DFT results

TiCu2Al4 (R3m); PET-OMAD-S (machine-learned potential); lowest q = 0 optical phonon frequency ν_opt (minus sign if imaginary) 59.03 cm⁻¹
SrMgPt2Zn (I-4m2); PET-MAD-S 1.6 (machine-learned potential); lowest q = 0 optical phonon frequency ν_opt (minus sign if imaginary) 86.49 cm⁻¹
La2RuCo3 (P6_3/mmc); PET-OMat-S (machine-learned potential); lowest q = 0 optical phonon frequency ν_opt (minus sign if imaginary) 37.47 cm⁻¹
InGa3Te2Se2 (Cm); SevenNet-l3i5+D3(BJ) (machine-learned potential); lowest q = 0 optical phonon frequency ν_opt (minus sign if imaginary) 35.53 cm⁻¹
TiTa2Nb6 (C2/m); PBEsol; lowest q = 0 optical phonon frequency ν_opt (minus sign if imaginary) 86.74 cm⁻¹
BaMnN3 (Cmcm); PBEsol; lowest q = 0 optical phonon frequency ν_opt (minus sign if imaginary) -65.24 cm⁻¹
TiPdIn (P-62m); PBEsol; lowest q = 0 optical phonon frequency ν_opt (minus sign if imaginary) 69.61 cm⁻¹
Sc2MnFeCGe2 (Cm); PBEsol; lowest q = 0 optical phonon frequency ν_opt (minus sign if imaginary) 131.7 cm⁻¹
Co3Cu (P4/mmm); PET-OMat-S (machine-learned potential); lowest q = 0 optical phonon frequency ν_opt (minus sign if imaginary) 140.1 cm⁻¹
SrNiAl2 (R3m); PBEsol; lowest q = 0 optical phonon frequency ν_opt (minus sign if imaginary) 94.29 cm⁻¹
CdHg2Zn2Te5 (R3m); PBEsol; lowest q = 0 optical phonon frequency ν_opt (minus sign if imaginary) 18.41 cm⁻¹
MgCuSb (P6_3mc); PET-OMat-S (machine-learned potential); lowest q = 0 optical phonon frequency ν_opt (minus sign if imaginary) 63.66 cm⁻¹
InGa2P2Sb (Cm); PET-OMAD-S (machine-learned potential); lowest q = 0 optical phonon frequency ν_opt (minus sign if imaginary) 58.50 cm⁻¹
ZrPdSn (Pnma); MACE-MPA-0 (machine-learned potential) (remark: doubtful: it relaxed to a cell whose proportions differ from the given one's by over 8%); lowest q = 0 optical phonon frequency ν_opt (minus sign if imaginary) -34.88 cm⁻¹
CoNi2 (P-3m1); PET-OMat-S (machine-learned potential); lowest q = 0 optical phonon frequency ν_opt (minus sign if imaginary) 120.7 cm⁻¹
Ir5Pt (Cmmm); MACE-MPA-0 (machine-learned potential); lowest q = 0 optical phonon frequency ν_opt (minus sign if imaginary) 111.4 cm⁻¹
Cd2HgSe2Te (Imm2); PET-OMAD-S (machine-learned potential); lowest q = 0 optical phonon frequency ν_opt (minus sign if imaginary) 21.25 cm⁻¹
Nb5Se2 (I4/mmm); rVV10; lowest q = 0 optical phonon frequency ν_opt (minus sign if imaginary) 22.43 cm⁻¹
Zr2CoNiSb2 (I-42d); MACE-MPA-0 (machine-learned potential); lowest q = 0 optical phonon frequency ν_opt (minus sign if imaginary) 110.9 cm⁻¹
LaHfNbN3 (P21/m); SevenNet-l3i5 (machine-learned potential); lowest q = 0 optical phonon frequency ν_opt (minus sign if imaginary) 84.45 cm⁻¹
Ru5Ni3 (P3m1); PBEsol; lowest q = 0 optical phonon frequency ν_opt (minus sign if imaginary) 53.39 cm⁻¹
WMoS2Se2 (Pmc21); PET-OMat-S+D3(BJ) (machine-learned potential); lowest q = 0 optical phonon frequency ν_opt (minus sign if imaginary) 23.84 cm⁻¹
Ba3In2Bi4 (C2/m); PET-OMAD-S (machine-learned potential); lowest q = 0 optical phonon frequency ν_opt (minus sign if imaginary) 21.34 cm⁻¹
CaIn2Ir4Sn4 (I-42m); PBEsol; lowest q = 0 optical phonon frequency ν_opt (minus sign if imaginary) 64.71 cm⁻¹
Fe8Ni (I4/mmm); PET-OMat-S (machine-learned potential); lowest q = 0 optical phonon frequency ν_opt (minus sign if imaginary) 124.9 cm⁻¹
CaLa2Cu2O6 (I4/mmm); MACE-MPA-0 (machine-learned potential); lowest q = 0 optical phonon frequency ν_opt (minus sign if imaginary) 34.65 cm⁻¹
Ag2Cr2SiS6 (C2/m); PET-OMat-S (machine-learned potential) (remark: not the ground state); lowest q = 0 optical phonon frequency ν_opt (minus sign if imaginary) 30.24 cm⁻¹
Mg3NiIn3Ge2 (P-62m); PBEsol; lowest q = 0 optical phonon frequency ν_opt (minus sign if imaginary) 69.42 cm⁻¹
CoPd2Ni4 (R3m); SevenNet-l3i5 (machine-learned potential); lowest q = 0 optical phonon frequency ν_opt (minus sign if imaginary) 53.98 cm⁻¹
Pt2Pd4In (C2/m); PBEsol; lowest q = 0 optical phonon frequency ν_opt (minus sign if imaginary) 90.71 cm⁻¹
ZrTi3V2C6 (C2/m); PBEsol; lowest q = 0 optical phonon frequency ν_opt (minus sign if imaginary) 175.5 cm⁻¹
Pb3S2Se (P21/m); MACE-MPA-0 (machine-learned potential); lowest q = 0 optical phonon frequency ν_opt (minus sign if imaginary) -31.64 cm⁻¹